Simulation summary

1. triclinic Mg₃CdZn₄Si₆As₁₂S₂ (P1, no. 1), gap: own, wavelength: 589, thickness: 500: r2SCAN with independent particles and r2SCANh's gap, at long wavelengths independent-particle refractive index in the long-wavelength limit 2.91, static birefringence Δn (IPA) 0.036
2. orthorhombic Sr₄Mn₃O₁₀ (Cmce, no. 64): r2SCAN+U modulus of rigidity 61 GPa, elastic modulus (E) 156 GPa
3. monoclinic Ac₂BeO₄ (P2₁/c, no. 14): DFT-r2SCAN ΔEf -3.4 eV atom⁻¹
4. tetragonal Zr₄NbN₅ (I4/m, no. 87): DFT-r2SCAN volumetric mass density 7.43 g/cm³, formation energy ΔEcp relative to the most competing phases 51 meV atom⁻¹, cohesive energy 7.09 eV atom⁻¹, electronic DOS g(EF) 0.24 per eV per atom
5. trigonal MgGeTeO₆ (P312, no. 149), temperature: 300, grain: 20: DFT-r2SCAN lattice thermal conductivity along the c axis at room temperature (BTE, r2SCAN) 30.74 W/m·K
6. trigonal CuScTe₂ (P3m1, no. 156): DFT-HSE06 computed minimum direct band gap 1.50 eV
7. CoTi6N4 (Cmcm), (130) surface: DFT-r2SCAN electron work function 3.6 eV
8. gamma′-vanadia, temperature: 300: Boltzmann equation in the hybrid HSE06 (remark: relaxed again to an a axis 9% longer than its try's) direction-averaged lattice thermal conductivity κ_lat at room temperature from the HSE06 phonon BTE 1.48 W/m·K, lowest directional lattice thermal conductivity at room temperature from the Boltzmann transport equation with HSE06 0.90 W/m·K, highest-to-lowest directional ratio of lattice thermal conductivity κl at room temperature obtained by solving the BTE with HSE06 2.73, average fractional linewidth Γ/ω at room temperature from the HSE06 phonon BTE 6.80 %, off-diagonal share of the lattice thermal conductivity at room temperature in an HSE06 BTE calculation 42.41 % [measured: V2O5 (Pmmn): thermal conductivity 4.4 W/(m K) (298 K)]
9. rhombohedral CuZnVO₄ (R3̄, no. 148): r2SCAN+U net spin moment 0.0 μB per atom
10. monoclinic Cs₂InGaTe₄ (C2/c, no. 15), temperature: 300: Boltzmann equation in r2SCAN+rVV10 κl,avg (300 K, phonon BTE, r2SCAN) 0.27 W/m·K, κ_lat along the lowest-conductivity axis (T = 300 K, BTE, r²SCAN) 0.19 W/m·K, ratio of largest to smallest principal lattice thermal conductivity at room temperature from the phonon Boltzmann equation at the r²SCAN level 1.67, mean relative phonon linewidth at room temperature (dispersion-corrected r2SCAN) 6.1 %, proportion of κ_lat due to interband phonon tunnelling at room temperature (r2SCAN with vdW interactions) 45 %
11. cubic MgAl₇ (Fm3̄m, no. 225), spin-orbit: if heavy: linear response in r2SCAN electron-phonon coupling strength 0.37
12. ScTi2Os3 (P4/mmm), spin-orbit: if heavy: Ziman's formula (on r2SCAN's electron-phonon coupling, with PBEsol's spin-orbit correction) temperature coefficient of the phonon-limited resistivity at room temperature (r2SCAN, with any spin-orbit correction) 0.381 % per K
13. monoclinic cobalt(IV) oxide (C2/m, no. 12): r2SCAN+U net spin moment 0.0 μB per atom
14. Cs2RbAsTe3 (C2/c): r2SCAN+rVV10 volume per atom 43 Å^3/atom
15. TlAgS2 (I-42d), temperature: 300, mass of: Tl, mass: 55.9: Boltzmann equation in the hybrid HSE06, with Tl's mass set to 55.9 relative coherence contribution to the lattice thermal conductivity at room temperature (BTE, HSE06, mass of one element modified) 8.00 %, four-phonon scattering fraction for heat-carrying phonons at room temperature (BTE, HSE06, one element's mass changed) 36.0 %, MFP above which phonons carry half of the heat at room temperature (HSE06 Boltzmann transport, mass of one element altered) 47.8 nm, a-axis lattice thermal conductivity at room temperature (BTE, HSE06, atomic mass of one element modified) 1.37 W/m·K, κL along b at room temperature (BTE, HSE06, one element's mass modified) 1.37 W/m·K, c-axis κL at room temperature (HSE06, phonon BTE, one element's mass modified) 1.62 W/m·K
16. r-boron nitride (R3m, no. 160): r2SCAN+rVV10 ΔEf -1.4 eV atom⁻¹ [measured: formation enthalpy -247.6 kJ/mol (r-BN (rhombohedral), 298 K, derived from measured w-BN to r-BN transformation enthalpy, transformation enthalpy calorimetry)]
17. orthorhombic Cs₂AgNbTe₄ (Fddd, no. 70): DFT-HSE06 computed band gap 1.9 eV
18. rhombohedral LaIr₄Sn₃Sb₉ (R3, no. 146), temperature: 300: r2SCAN+rVV10 LTC in the direction of easiest heat flow at room temperature from the phonon Boltzmann equation at the r2SCAN level 2.97 W/m·K, isotope-pure κph at room temperature, averaged over directions (BTE, r2SCAN) 2.93 W/m·K, 4ph scattering rate Γ_4ph normalised by the total rate for heat-carrying modes at room temperature (BTE with r2SCAN force constants) 11.7 %, phonon mean free path at 50% cumulative lattice thermal conductivity at room temperature (BTE, r2SCAN) 63.6 nm, κL along a at room temperature (BTE, r2SCAN) 2.88 W/m·K, r2SCAN lattice thermal conductivity κL in the b direction at room temperature from the phonon Boltzmann equation 2.88 W/m·K
19. hexagonal TiBeB (P6₃/mmc, no. 194): DFT-r2SCAN electrical resistivity of a square nanowire 8 nm wide at room temperature (r2SCAN) 23.4 μΩ cm
20. orthorhombic Ti₃O₄F (Cmcm, no. 63): DFT-PBEsol (remark: the magnetic order is undecided) site magnetic moment (max.) 0.37 μB, magnetisation μ0M 0.00 T, magnitude of the spin polarization at the Fermi level 0.00 %, ferromagnetic stabilization energy relative to the lowest competing magnetic order -2 meV per magnetic atom
21. monoclinic BaYAlTiO₆ (Cm, no. 8), (010) surface: DFT-r2SCAN surface formation energy 1.4 J/m²
22. orthorhombic Ba₃CeSe₇ (Imm2, no. 44): strained cells' levels (r2SCAN, without spin-orbit coupling) deformation potential E_def of the valence band 1.2 eV
23. Aurivillius-phase Bi₂W₂O₉ (Pbcn, no. 60): DFT-r2SCAN bulk elastic modulus 68 GPa
24. Sc3HfN4 (Cmmm): DFT-r2SCAN ΔEf -2.2 eV atom⁻¹